Computed values

At the vdW-DF2 level, P_S (site 6 of 7) in monoclinic GeSb4S7 [No. 11] (sublattice concentration 1/28) (remark: doubtful) shows a computed largest spacing between adjacent energy levels near the Fermi level of 0.774 eV.

At the HSE06 level, In_Zn (14-fold site) in tetragonal Ir4Zn3Si [No. 139] (sublattice concentration 1/12) (remark: doubtful) shows a substitutional energy of 0.4 eV.

At the PBEsol level, Mo_Nb in cubic NbFe4Rh [No. 216] (sublattice concentration 1/4) (remark: doubtful) shows a length of lattice vector a of 6.600 Å, an average of the 16 shortest interatomic distances from the doping site of 2.749 Å and a relative change in volume per atom of -1.051 %.

At the r²SCAN level, a neutral In-on-Sb antisite (site 2 of 2) in In4AsSb3 [I-42m] (32-atom cell) shows a mean outward relaxation of the nearest neighbours around the defect of 0.019 Å and a greatest distance moved by any host atom of 0.094 Å.

According to revM06, neutral S_Sn (next to 2 S and 4 Se) in monoclinic ZrSn2SSe5 [No. 8] (calculated in a cell of 27 atoms) has a computed largest spacing between adjacent energy levels near the Fermi level of 2.700 eV and a computed occupied-unoccupied gap of 2.700 eV.

At the HSE06 level, a (11-20) slab of rhombohedral V3PO7 [No. 160] (film thickness 8.0 Å) shows an average nearest-neighbor distance ⟨d_NN⟩ of 1.714 Å, a slab thickness between the outermost nuclei of 7.227 Å and a minimum nearest-neighbour distance of 1.512 Å.

At the rVV10 level, neutral V_S (3-fold site) in orthorhombic ordered In0.5Al0.5S [No. 62] (32-atom cell, chemical potentials of the pure elements) shows an energy of formation of 3.8 eV.

At the rMS-RPBEl level, the (101) surface of ZrBi [P4/nmm] (13.4 Å film) shows a computed E_gap of 0.0 eV.

At the HSE06 level, a (100) film of CuNb2O6 (about 11 Å thick (on the ordered crystal's own axes), with S for the outermost O) (remark: doubtful) shows an electron affinity (EA) of 5.4 eV.

According to r²SCAN, monoclinic AlB2P2As [No. 4] has a computed largest spacing between adjacent energy levels near the Fermi level of 0.547 eV and a computed occupied-unoccupied gap of 0.547 eV.

According to HSE12, the (010) surface of Nb2Ni2GeSi [Pmc21] (21.3 Å film) (remark: doubtful: it includes the strain energy of another functional's geometry) has a surface energy σ of 2.7 J m⁻².

At the HSE06 level, neutral Sb_Ga (site 3 of 3) in orthorhombic In3Ga3As4Sb2 [No. 25] (24-atom cell, chemical potentials of the pure elements) (remark: doubtful: it includes the strain energy of another functional's geometry) shows an energy of formation of 2.1 eV.

At the r²SCAN level, a (010) slab of monoclinic cadmium metastannate (CdSnO3) [No. 11] (film thickness 8.1 Å) shows a surface energy σ of 1.2 J m⁻².

According to MACE-MPA-0 (machine-learned potential), rhombohedral La4Hf3O12 [No. 148] has a bulk modulus B_0 of 146 GPa.

At the r²SCAN level, the (100) surface of LaZr2Ga2 [I4/mmm] (8.5 Å film) shows a vacuum work function of 3.3 eV.

At the GW (G₀W₀@r2SCAN) level, Ta2NbSe12I [P-421c] (remark: doubtful: the cells may differ in a second way, such as a distortion that only some of them made, so their differences needn't come from the stated change) shows a computed E_gap of 0.8 eV.

At the HSE06 level, a (10-10) film of La3Pd6Zn2Al (about 10 Å thick (on the ordered crystal's own axes)) shows a vacuum work function of 3.4 eV.

According to HISS, the (11-20) surface of LaFeO3 [R-3c] (10.9 Å film) has a largest on-site spin moment of 4.037 μB.

At the PBEsol level, As_S (site 2 of 2) in monoclinic RbAg3S2 [No. 12] (sublattice concentration 1/12) shows a length of lattice vector a of 15.86 Å, a unit-cell parameter b of 4.211 Å, a length of lattice vector c of 8.760 Å, an average of the 4 shortest interatomic distances from the doping site of 2.549 Å and a relative change in volume per atom of 0.825 %.

At the PBEsol level, alpha-uranyl oxide [No. 164] shows an E_f of -3.0 eV per atom. In the lab, UO3 (phase not stated) shows a formation enthalpy of -291 kcal/mol (298 K).

According to PBEsol, the (100) surface of Cu2Ge3O8 [C2/m] (4.8 Å film) (remark: not the ground state) has a largest on-site spin moment of 0.548 μB.

According to r2SCAN+SOC, monoclinic Ga4AlBN4BiSb [No. 8] has a V/N of 15 Å^3/atom.

According to PBEsol, a (100) slab of orthorhombic Ta4Ga2N [No. 55] (film thickness 3.6 Å) has a vacuum work function of 4.3 eV.

According to r2SCAN+D3(BJ), Te substituting for I in H4NI [P4/nmm] (1 in 8) has a length of lattice vector a of 6.161 Å, a length of lattice vector c of 4.250 Å, an average of the 4 shortest interatomic distances from the doping site of 2.563 Å and a relative change in volume per atom of 0.571 %.